* Cd3AsI3 (Cmc21): r2SCAN+rVV10 magnetization M 0.0 μ_B/atom
* Y3Si6N11 (P4bm): HSE magnetization M 0.0 μ_B/atom
* In7SiCAs7S32 (P1): r2SCAN+rVV10 magnetization M 0.0 μ_B/atom
* AgIn26As26I (F-43m): HSEsol magnetization M 0.0 μ_B/atom
* TiSi2O6 (P6/mcc): HSE magnetization M 0.0 μ_B/atom
* Y5CuTe4 (yttrium copper telluride) (I4/m): r2SCAN+rVV10 magnetization M 0.0 μ_B/atom
* NdAlB4 (neodymium aluminum boride) (Cmmm): r²SCAN (remark: 4f moments left out) magnetization M 0.0 μ_B/atom
* Rb2GeW3O12 (P4_332): r²SCAN magnetization M 0.0 μ_B/atom
* Hf2TiO6 (P42/mnm): r2SCANh magnetization M 0.0 μ_B/atom
* MgCuGa2 intermetallic (Pnma): r²SCAN magnetization M 0.0 μ_B/atom
* Dy2Si9B36C (Cm): r²SCAN (remark: 4f moments left out) magnetization M 0.0 μ_B/atom
* ZnBeTe2 (zinc beryllium telluride) (I-42d): r2SCANh magnetization M 0.0 μ_B/atom